DFT results

According to PET-OMAD-S (machine-learned potential), the (110) surface plane of Al3Y4Zn (P4/mmm, No. 123) (12.4 Å thick layer) has a surface energy per unit area of 1.13 J/m². At the DFT-PBEsol level, BaPdP (P63/mmc) shows an elastic stiffness c33 of 108.4 GPa, an elastic stiffness c44 of 29.17 GPa, a ν (Hill average) of 0.325, a longitudinal sound velocity vl (polycrystalline) of 4.244 km/s, a vt (polycrystal) of 2.162 km/s and an elastic Debye temperature θD of 251.8 K. According to r2SCAN+D4+SOC, S incorporated on the As sublattice (site 1 of 3) in AlAs6Ga2In3 (P1, No. 1) (1/18 substitution) (remark: doubtful: it includes the strain energy of another functional's geometry) has a substitutional energy of 0.15 eV. At the optB86b-vdW level, an isolated sheet of Cl4LiTl (C2/m, No. 12) (1 monolayer) (remark: doubtful: it includes the strain energy of another functional's geometry) shows a formation energy of -1.17 eV atom⁻¹.